Simulation summary

AM05 predicts that tetragonal FeHf₃Rh₂ (P4/mmm) has a mean density of states in a window of roughly ±0.2 eV centred on EF of 0.740 states/eV per atom, a near-EF spin polarization of 13.93 % and a max. atomic spin moment ms of 0.419 Bohr magnetons.
TASK predicts that monoclinic F₆PtTa (C2/m) (-1.2% isotropic strain within the (100) plane) has a mean density of states in a window of roughly ±0.2 eV centred on EF of 0.499 states/eV per atom.
PBEsol predicts that orthorhombic AuPd₄ (Immm) has a mean density of states in a window of roughly ±0.2 eV centred on EF of 1.809 states/eV per atom and a ΔE relative to I4/mmm of -3.64 meV atom⁻¹.
LDA gives trigonal Al₂C₂TaTi₃ (P3m1) a mean density of states in a window of roughly ±0.2 eV centred on EF of 0.375 states/eV per atom.
AM05 gives hcp elemental tantalum (P6₃/mmc) a mean density of states in a window of roughly ±0.2 eV centred on EF of 1.224 states/eV per atom and an average band velocity magnitude at EF of 5.216 10⁵ m/s.
r2SCAN+SOC gives tetragonal AlFe₇N₂ (P4/mmm) a mean density of states in a window of roughly ±0.2 eV centred on EF of 0.582 states/eV per atom, a max. atomic spin moment ms of 3.060 Bohr magnetons and a maximum on-site orbital magnetic moment (absolute value) of 0.073 Bohr magnetons.
r2SCAN gives Cu2AuGaSe4 (I-42m) (remark: doubtful: the average over energy may be far from the value at the Fermi level itself, and can even change the other way) a mean density of states in a window of roughly ±0.2 eV centred on EF of 0.619 states/eV per atom.
SOGGA11 gives tetragonal AgIn₂Ni₃Zr₂ (P4̄m2) (+3% [001] uniaxial strain, lateral dimensions fixed) a mean density of states in a window of roughly ±0.2 eV centred on EF of 0.749 states/eV per atom, a strain-induced change in total energy of 4.744 meV atom⁻¹ and a uniaxial stress (+ tensile, − compressive) of 3.740 GPa.
OFR2 predicts that cubic CeInPt₄ (F4̄3m) (+1% isotropic strain within the (001) plane) has a mean density of states in a window of roughly ±0.2 eV centred on EF of 0.865 states/eV per atom.
r2SCAN gives FePt2Ni (P4/mmm) a mean density of states in a window of roughly ±0.2 eV centred on EF of 0.905 states/eV per atom, an average band velocity magnitude at EF of 3.965 10⁵ m/s, a near-EF spin polarization of -63.70 % and a max. atomic spin moment ms of 3.363 Bohr magnetons.
r2SCAN gives orthorhombic NbTi₅ (Amm2) (uniaxial strain ∥ [001]: -2%) a mean density of states in a window of roughly ±0.2 eV centred on EF of 1.235 states/eV per atom, a strain-induced change in total energy of 2.614 meV atom⁻¹ and a uniaxial stress (+ tensile, − compressive) of -1.719 GPa.
LDA predicts that cubic AgInSn (F4̄3m) has a mean density of states in a window of roughly ±0.2 eV centred on EF of 0.354 states/eV per atom, an average band velocity magnitude at EF of 9.746 10⁵ m/s, a C11 of 62.82 GPa, a C12 of 64.71 GPa and a C44 of 0.62 GPa.
r2SCAN gives orthorhombic NiP₃Si₂ (Imm2) (+3% [001] uniaxial strain, lateral dimensions fixed) a mean density of states in a window of roughly ±0.2 eV centred on EF of 0.207 states/eV per atom, a strain-induced change in total energy of 8.752 meV atom⁻¹ and a uniaxial stress (+ tensile, − compressive) of 5.519 GPa.
r2SCAN+rVV10 gives monoclinic AlBPSb (Pm) a mean density of states in a window of roughly ±0.2 eV centred on EF of 0.088 states/eV per atom.
r2SCAN gives tetragonal BaFeLaO₆Ta (I4̄) a mean density of states in a window of roughly ±0.2 eV centred on EF of 0.375 states/eV per atom, a near-EF spin polarization of -100 % and a max. atomic spin moment ms of 3.689 Bohr magnetons.
mBEEF gives Hf2Ni4ZnGa (P-3m1) a mean density of states in a window of roughly ±0.2 eV centred on EF of 0.614 states/eV per atom.
rVV10 predicts that cubic FeMnPtTi (F4̄3m) (+2.25% isotropic strain within the (001) plane) has a mean density of states in a window of roughly ±0.2 eV centred on EF of 0.476 states/eV per atom, an average band velocity magnitude at EF of 2.959 10⁵ m/s, a near-EF spin polarization of 46.01 %, a max. atomic spin moment ms of 3.388 Bohr magnetons, a magnetocrystalline anisotropy K per atom (K > 0 for an easy axis) of -0.074 meV atom⁻¹ and a uniaxial magnetocrystalline anisotropy constant Ku (positive for easy axis) of -0.816 MJ/m³.
OFR2 predicts that Ti7Mn2 (C2/m) (-1.6% biaxial strain in the (001) plane) has a mean density of states in a window of roughly ±0.2 eV centred on EF of 0.979 states/eV per atom, a strain-induced change in total energy of 6.465 meV atom⁻¹ and an average of the two in-plane principal stresses (tension taken as positive) of -4.411 GPa.
PBEsol gives Ni2AuAgSn4 (P2/m) a mean density of states in a window of roughly ±0.2 eV centred on EF of 0.443 states/eV per atom, a G_Hill of 38.72 GPa, an isotropic Young's modulus in the Voigt–Reuss–Hill (VRH) scheme of 103.6 GPa, a Voigt-Reuss-Hill Poisson ratio ν_VRH of 0.337, a speed of sound (longitudinal, polycrystalline) of 4.037 km/s and a polycrystalline transverse sound velocity of 2.001 km/s.
WC gives hexagonal AgAl (P6/mmm) (in the AgIn lattice) (remark: doubtful) a mean density of states in a window of roughly ±0.2 eV centred on EF of 0.395 states/eV per atom.
PBEsol predicts that CuAuNiSn2 (P3m1) has a mean density of states in a window of roughly ±0.2 eV centred on EF of 0.314 states/eV per atom, a G_Hill of 37.16 GPa, an isotropic Young's modulus in the Voigt–Reuss–Hill (VRH) scheme of 100.8 GPa, a C11 of 166.1 GPa, a C12 of 102.0 GPa and a C13 of 74.34 GPa.
MS-B86bl gives W2MoCo3 (Pmm2) (at 6 GPa) a mean density of states in a window of roughly ±0.2 eV centred on EF of 1.085 states/eV per atom.
r2SCAN gives tetragonal Pt₃VZn₂ (P4/mmm) (-0.8% isotropic strain within the (001) plane) a mean density of states in a window of roughly ±0.2 eV centred on EF of 0.489 states/eV per atom, a strain-induced change in total energy of 1.681 meV atom⁻¹ and an average of the two in-plane principal stresses (tension taken as positive) of -2.517 GPa.
mBEEF predicts that InGa2BSb4 (R3m) (at 1 GPa) has a mean density of states in a window of roughly ±0.2 eV centred on EF of 0.061 states/eV per atom.
LDA gives orthorhombic PtRu₃ (Imm2) a mean density of states in a window of roughly ±0.2 eV centred on EF of 1.088 states/eV per atom and an average band velocity magnitude at EF of 3.865 10⁵ m/s.
PBEsol predicts that rhombohedral AsCsNa₂ (R3m) has a mean density of states in a window of roughly ±0.2 eV centred on EF of 0.251 states/eV per atom and an average band velocity magnitude at EF of 1.272 10⁵ m/s.
MVS gives tetragonal FeNiPd₂ (P4/mmm) (+2% biaxial strain in (001), no Poisson relaxation) a mean density of states in a window of roughly ±0.2 eV centred on EF of 0.615 states/eV per atom, an average band velocity magnitude at EF of 3.468 10⁵ m/s, a near-EF spin polarization of -61.40 % and a max. atomic spin moment ms of 3.452 Bohr magnetons.
LAK predicts that NiAs-type AuSn (+1% isotropic strain within the (0001) plane) has a mean density of states in a window of roughly ±0.2 eV centred on EF of 0.332 states/eV per atom, an average band velocity magnitude at EF of 11.86 10⁵ m/s, a strain-induced change in total energy of 1.301 meV atom⁻¹ and an average of the two in-plane principal stresses (tension taken as positive) of 0.841 GPa.
WC predicts that IrNi4CuAl4 (Cm) (+3% biaxial strain in the (100) plane) has a mean density of states in a window of roughly ±0.2 eV centred on EF of 0.530 states/eV per atom.
optB86b-vdW gives monoclinic S₆TaZr₂ (C2/m) a mean density of states in a window of roughly ±0.2 eV centred on EF of 0.344 states/eV per atom.
AM05 predicts that orthorhombic Pt₃Se (Cmcm) has a mean density of states in a window of roughly ±0.2 eV centred on EF of 0.720 states/eV per atom.
r2SCAN+D3(BJ) predicts that orthorhombic Cu₂GeO₆Sn (Pmm2) has a mean density of states in a window of roughly ±0.2 eV centred on EF of 0.452 states/eV per atom.